We ran DFT (PBEsol) on TiO2 in the rutile structure ((110) film clamped to the lattice of WO2, space group Imma, the ideal rutile cell's axes a ≤ b) (remark: the same calculation in r2SCAN+rVV10 missed its lab check; r2SCAN+rVV10 missed a lab check of how strain shifts anatase's soft mode; undoped rutile TiO2 comes out much too soft) and found that its ω_soft (E ∥ a) is 174 1/cm, its soft phonon frequency for polarization along b is 174 1/cm, its soft-mode frequency ωs in the c direction is 104 1/cm, its relative weight of the soft mode in the phonon part of the permittivity (E ∥ a) is 0.64, its b-axis soft-mode contribution normalized to the b-axis ionic dielectric constant is 0.64 and its soft-mode dielectric strength normalised to the sum over all polar phonons (E ∥ c) is 0.10.
When Co_Al in scandium trialuminide (space group Pm-3m) (rich conditions defined by equilibrium with the elemental solids or by vacancy formation energies falling to zero, other intermetallic or compound phases disregarded) is calculated with DFT (r2SCAN) (remark: not checked against measurements), the Co impurity formation energy in the Al-rich limit, referenced to bulk Co is 0.31 eV and the Co impurity formation energy in the Sc-rich limit, referenced to bulk Co is -0.34 eV.
We ran PBE0-D3(BJ) on the gas-phase reaction SnF2Cl2 → SnF2Cl + Cl and found that its bond dissociation energy at 298 K (as an enthalpy) is 343.8 kJ mol⁻¹ and its entropy of reaction at 298 K and 1 bar is 142 J/(mol K).
We ran DFT (r2SCAN) on an O atom (bonded to 1 In, 1 Ga and 1 Zn; 2.77 Å from the defect) at interstitial H (charge -1; as a hydroxyl; nearest metals Zn at 2.3 Å, In at 2.6 Å, Ga at 2.7 Å, In at 2.8 Å and Ga at 2.8 Å) in amorphous multicomponent oxide with In, Ga and Zn cations in a mole ratio of 1:1:4 (remark: not checked against measurements; a learned potential made the glass; it may ionize in a larger cell; metals trap two of the electrons, and in HSE06 such forms are almost never as stable as charge +1; without the cell's charged background, about 0.2 eV higher per unit of positive charge; with the core hole its sign may differ) and found that its O 1s XPS binding energy shift (initial-state approximation) referenced to the mean of all O sites in the defect-free film is -0.32 eV and its initial-state ΔBE(O 1s) vs. the same atom without the defect is 0.00 eV.